Computed values

Al(CH₃)₃ adsorbed on the Mo(110) surface precovered with 7.1 × 10^14 CH₃/cm², A = 1.12 nm²; optB88-vdW//rev-vdW-DF2 (remark: a rough estimate, and no saddle; the path's top lies elsewhere); penetration barrier through the adlayer, relative to the gas-phase molecule 0.50 eV
H₂ adsorbed on Rh(111) with an Cl precoverage of 7.0 nm⁻², A = 1.01 nm²; RPBE//rev-vdW-DF2 (remark: a rough estimate, and no saddle); penetration barrier through the adlayer, relative to the gas-phase molecule 0.48 eV